DFT results

With r2SCAN with semicore states, we obtain for an In atom (bonded to 6 O at 2.12 to 2.32 Å) in amorphous InGaZnO4 (pristine structure from quench run 8) (remark: such values missed their lab check, which had only other elements; a learned potential made the glass) a C_Q(¹¹⁵In) of 107 MHz.